Formula & Case & Functional & Remark & Result \\
\hline
a free-standing (-111) film of 5 cation layers cut from monoclinic (P21/c) Hf0.5Zr0.5O2 & Hf and Zr in alternate planes, 1×2 cell, bare & one-shot HSE06 on r2SCAN+rVV10 orbitals and geometries & not checked against measurements & surface energy (mean of both faces) 1.1 J/m2; energy relative to the bulk monoclinic (P21/c) phase 296.3 meV per cation \\
isolated slab with 6 metal-atom layers built from bulk P21/c HfO$_2$ in the (010) orientation & 1 × 3 O removed and 1 × 2 N added per 26 Å² of each surface & HSE06 on r2SCAN+rVV10 geometries & not checked against measurements & surface energy (mean of both faces, relative to the crystal and free NH3 and H2O at 0 K) 4.8 J/m2; energy relative to the bulk monoclinic (P21/c) phase and free NH3 and H2O at 0 K 1325.1 meV per cation; energy change from the bare film (per 3 O replaced by 2 N, taking up NH3 and giving off H2O, negative if favorable) 5.597 eV; magnitude of the difference between its faces' vacuum levels 0.00 eV; change in ionisation energy from the bare film (from the bulk band edge, mean of both faces) 0.00 eV \\
isolated slab with 8 metal-atom layers built from bulk ferroelectric Pca21 ZrO$_2$ in the (110) orientation & polar c axis, coverage of 3 HF per 37 Å² on each face & one-shot HSE06 on r2SCAN+rVV10 orbitals and geometries & not checked against measurements & surface energy (mean of both faces, relative to the crystal and free HF at 0 K) -1.0 J/m2; energy relative to the bulk monoclinic (P21/c) phase and free HF at 0 K -218.3 meV per cation; energy of the crystal that it was cut from relative to the bulk monoclinic (P21/c) phase 62.4 meV per cation; energy change from the bare film (per HF taken up, negative if favorable) -1.933 eV \\